At the ωB97X-D3(BJ) level, the gas-phase oxidative addition of HI to Rh(CH₂CHCH₂)(CO) to form RhH(CH₂CHCH₂)I(CO) shows a Hirshfeld charge on the Rh in the product of 0.30 e.

At the ωB97X-D3(BJ) level, the gas-phase oxidative addition Rh(C2H4)(acac) + SiH4 → RhH(C2H4)(SiH3)(acac) (acac: acetylacetonate) (remark: the bond is only partly broken in the product) shows a Hirshfeld charge on the Rh in the product of 0.30 e.

At the ωB97X-D3(BJ) level, the gas-phase oxidative addition Rh(acac)(CO) + SiH2Cl2 → RhH(SiHCl2)(acac)(CO) (acac: acetylacetonate) shows a Hirshfeld charge on the Rh in the product of 0.28 e.

At the ωB97X-D3(BJ) level, the gas-phase oxidative addition RhCp(CO) + H2O → RhHCp(OH)(CO) shows a Hirshfeld charge on the Rh in the product of 0.37 e.

At the ωB97X-D3(BJ) level, the gas-phase oxidative addition Rh(C2H4)(acac) + SiH2Cl2 → RhH(SiHCl2)(C2H4)(acac) (acac: acetylacetonate) (remark: the bond is only partly broken in the product) shows a Hirshfeld charge on the Rh in the product of 0.30 e.

According to ωB97X-D3(BJ), the gas-phase oxidative addition of SiH₂Cl₂ to RhCl(PF₃) to form Rh(SiH₂Cl)Cl₂(PF₃) has a Hirshfeld charge on the Rh in the product of 0.26 e.

According to ωB97X-D3(BJ), the gas-phase oxidative addition of HCl to RhCl(PF₃) to form RhHCl₂(PF₃) has a Hirshfeld charge on the Rh in the product of 0.35 e.

According to ωB97X-D3(BJ), the gas-phase oxidative addition RhCp(CO) + CH3OH → RhH(CH3O)Cp(CO) has a Hirshfeld charge on the Rh in the product of 0.38 e.

According to ωB97X-D3(BJ), the gas-phase oxidative addition Rh(C2H4)2(acac) + SiH4 → RhH(C2H4)2(SiH3)(acac) (acac: acetylacetonate) has a Hirshfeld charge on the Rh in the product of 0.34 e.

According to ωB97X-D3(BJ), the gas-phase oxidative addition Rh(C2H4)(acac) + Si2H6 → Rh(C2H4)(SiH3)2(acac) (acac: acetylacetonate) (remark: the bond is only partly broken in the product) has a Hirshfeld charge on the Rh in the product of 0.29 e.

At the ωB97X-D3(BJ) level, the gas-phase oxidative addition Rh(MeCp) + SiH2Cl2 → Rh(SiH2Cl)(MeCp)Cl shows a Hirshfeld charge on the Rh in the product of 0.28 e.

At the ωB97X-D3(BJ) level, the oxidative-addition channel of the gas-phase Rh(acac)(CO) + CH₃CH₂I reaction leading to Rh(C₂H₅)(acac)I(CO) (acac: acetylacetonate) shows a Hirshfeld charge on the Rh in the product of 0.40 e.